Q: What does PBE0 give for the hydrogen interstitial paired with a silicon dopant on an aluminum site in θ-Al2O3?
A: The transition level above valence band (+2/0) is 4.00 eV.

Task: estimate the DD-RSH-CAM result for an oxygen vacancy in Na3SbO3 [I-43m] (remark: further charges may be stable).
Answer: transition level above valence band (+2/+1) 1.33 eV, transition level below conduction band (+2/+1) 4.14 eV, transition level above valence band (+1/0) 2.73 eV and transition level below conduction band (+1/0) 2.74 eV

Task: estimate the HSE06 hybrid DFT result for a carbon dopant on a silicon site paired with a carbon dopant on a silicon site in alpha-quartz SiO2 [P3221] (remark: the host may rearrange around C_Si–C_Si(-1); the host may rearrange around C_Si–C_Si(-2); some electrons of C_Si–C_Si(-2) may be the host's own).
Answer: transition level above valence band (-1/-2) 7.01 eV and transition level below conduction band (-1/-2) 0.77 eV

Q: What does HSE06 hybrid DFT give for an oxygen dopant on a tellurium site in InGa2Te3 [C2/m] (site multiplicity 4, Wyckoff letter i, coordinates 0.47, 0, 0.68) (remark: further charges may be stable)?
A: The transition level above valence band (0/-2) is 1.54 eV and the transition level below conduction band (0/-2) is 0.07 eV.

Q: What does HSE06 hybrid DFT give for a niobium dopant on a molybdenum site in Pr2MoB2O9 [P-1] (remark: 4f levels left out)?
A: The transition level above valence band (+2/+1) is 1.10 eV, the transition level below conduction band (+2/+1) is 3.63 eV, the transition level above valence band (+1/-1) is 1.33 eV and the transition level below conduction band (+1/-1) is 3.41 eV.

Task: estimate the HSE06 hybrid DFT result for a copper vacancy in stannite Cu2CdSiTe4 [I-42m].
Answer: transition level above valence band (0/-1) 0.04 eV and transition level below conduction band (0/-1) 1.25 eV

Task: estimate the HSE06 hybrid DFT result for the hydrogen interstitial in Sn3TeSe8 [R-3m].
Answer: transition level above valence band (+1/0) 0.29 eV and transition level below conduction band (+1/0) 0.01 eV

Q: What does PBE0 give for a nitrogen vacancy paired with antisite boron on the nitrogen sublattice in h-BN (remark: B_N–v_N(-1) has rearranged away from the named sites)?
A: The transition level above valence band (0/-1) is 3.96 eV.